Calculated properties

r2SCAN+D3(BJ) gives a two-dimensional crystal of ordered SnSe<sub>1.25</sub>S<sub>0.75</sub> (space group Cm, monoclinic) (2L) (remark: doubtful) an ionisation energy of 6.36 eV.
HSE06@PBE gives a two-dimensional crystal of α-PtO<sub>2</sub> (space group P-3m1, trigonal) (1L) an ionisation energy of 8.11 eV.
DFT (LDA) predicts that theta-Al<sub>2</sub>O<sub>3</sub> (100) (space group C2/m, monoclinic) (11.6 Å slab) has an ionisation energy of 7.28 eV.
DFT (PBE) predicts that Au2 O3 (010) (space group Fdd2, orthorhombic) (9.7 Å slab) has an ionisation energy of 6.54 eV.
DFT (r2SCAN) gives a sheet of β-PbO (space group Pbcm) (1 layer) an ionisation energy of 4.96 eV.
DFT (PBE) gives the (111) surface of Cs2SnI6 (space group Fm-3m) (20.9 Å film) an ionisation energy of 5.70 eV. As measured, Cs2SnI6 (Fm-3m) has an ionisation energy of 5.92 eV (approximate value, X-ray photoelectron spectroscopy).
HSE06@PBE predicts that ordered ZnS<sub>0.5</sub>Te<sub>0.5</sub> (11-20) (space group R3m, rhombohedral) (6.1 Å slab) has an ionisation energy of 6.06 eV.
rev-vdW-DF2 predicts that the (11-20) surface of CdZnO2 (space group P3m1) (10.1 Å film) has an ionisation energy of 5.89 eV.
PBEsol+D3 predicts that ordered Zn<sub>0.5</sub>Hg<sub>0.5</sub>Se<sub>0.5</sub>Te<sub>0.5</sub> (11-20) (space group R3m, rhombohedral) (6.4 Å slab) has an ionisation energy of 5.28 eV.
revPBE gives a P atom occupying a S lattice site (PS) in a sheet of Mo1 S1 Te1 (with 8.33% phosphorus) (remark: doubtful) an ionisation energy of 4.22 eV.
HSE06@PBE gives Ba1 P1 Se3 (010) (space group P2<sub>1</sub>/c, monoclinic) (8.1 Å slab) (remark: doubtful: the step to a band edge, which was taken from another method's bands, may not hold here) an ionisation energy of 4.55 eV.
revTPSS predicts that In1 P1 (110) (10.5 Å slab) has an ionisation energy of 5.18 eV. Experimentally, it has an ionisation energy of 5.69 eV ((110) face, photothreshold).
optB88-vdW predicts that a two-dimensional crystal of Pt1 S2 Se4 Sn2 Te2 Zr1 (remark: doubtful) has an ionisation energy of 5.23 eV.
DFT (r2SCAN) gives rhombohedral GeTe (11-20) (10.4 Å slab) an ionisation energy of 4.94 eV.
LAK gives ordered Cd<sub>0.5</sub>Hg<sub>0.5</sub>Te (11-20) (space group R3m, rhombohedral) (6.9 Å slab) an ionisation energy of 5.15 eV.
MS2 gives a two-dimensional crystal of Al1 Ga1 O3 (space group R3m, rhombohedral) (1L) (remark: doubtful) an ionisation energy of 8.56 eV.
DFT (PBEsol) predicts that ordered AlP<sub>0.5</sub>As<sub>0.5</sub> (11-20) (space group R3m, rhombohedral) (3.9 Å slab) has an ionisation energy of 5.83 eV.
WC gives Pb1 S1 Se1 Sn1 (11-20) (space group R3m, rhombohedral) (10.5 Å slab) an ionisation energy of 4.29 eV.
DFT (PBE) predicts that a substitutional O dopant (OC) in a sheet of C (on 1 of 32 sublattice sites) has an ionisation energy of 4.00 eV.
HSE06@PBE gives a two-dimensional crystal of Al1 Ga1 In10 Te12 (remark: doubtful) an ionisation energy of 5.70 eV.
DFT (PBEsol) predicts that a two-dimensional crystal of ordered In<sub>0.5</sub>Ga<sub>0.5</sub>Se (remark: doubtful) has an ionisation energy of 6.06 eV.
RPBE gives B3 ZnO (110) (8.2 Å slab) an ionisation energy of 5.78 eV. When ZnO (P63mc) is measured, the ionisation energy is 7.82 eV (photoemission threshold).
DFT (LDA) gives C1 Li2 Sr2 Te1 (100) (space group Pmn2<sub>1</sub>, orthorhombic) (6.2 Å slab) an ionisation energy of 3.06 eV.
hybrid DFT (HSE06) gives a sheet of Sn2Ge2Se5O3 an ionisation energy of 5.73 eV.